DFT results

Formula & Space group & Functional & Electron effective mass [m₀] \\
\hline
C18H8BrClF2O3 & P-1, #2 & r²SCAN+rVV10 & 1.80 \\
LiTl2AsBr6 & R-3, #148 & r²SCAN+rVV10 & 0.68 \\
Tb3O2(SeO3)2Cl & Pnma, #62 & DFT (r2SCAN) & 3.50 \\
HNO3 & P21/c & r²SCAN+rVV10 & 4.70 \\
C12H11Cl2HgNOS & P-1, #2 & r²SCAN+rVV10 & 2.10 \\
Gd2GeAt2 & R-3m, #166 & r²SCAN+rVV10 & 0.47 \\
MnGaAlO4 & Cmcm, #63 & r²SCAN+U & 0.36 \\
RbHfSe3 & C2/m, #12 & r²SCAN+rVV10 & 1.80 \\
Tl2CeGeS4 & P2/m & r²SCAN+rVV10 & 16.00 \\
RbNaZnTe2 & C2/c & r²SCAN+rVV10 & 0.22 \\
C16H15N2O3P & P-1, #2 & r²SCAN+rVV10 & 7.20 \\
Tl3CeY2Te6 & C2/m, #12 & r²SCAN+rVV10 & 12.00 \\
RuCd2H6 & Fm-3m, #225 & DFT (r2SCAN) & 1.00 \\
Ag2HgSiTe2Se2 & Fmm2, #42 & r²SCAN+rVV10 & 0.10 \\
BeICl & C2/m & r²SCAN+rVV10 & 0.95 \\
Fr2TiF5 & Pmmm & r²SCAN+U & 19.00 \\
Sb4O5F2 & P21/c, #14 & r²SCAN+rVV10 & 2.30 \\
K3Tl3VBr8 & R-3m, #166 & r²SCAN+U+rVV10 & 2.70 \\
Na2CaMgBi2 & Pmc21, #26 & r²SCAN+rVV10 & 0.08 \\
MnPaSbO6 & P-31c & r²SCAN+U & 26.00 \\
MoSi2O6 & C2/c, #15 & r²SCAN+U & 9.80 \\
C9H9NNaO7PS & P-1, #2 & r²SCAN+rVV10 & 4.00 \\
KPuVO5 & C2/c, #15 & DFT (r2SCAN) & 4.10 \\
Sb2Te2Se & R3m, #160 & r²SCAN+rVV10 & 0.16 \\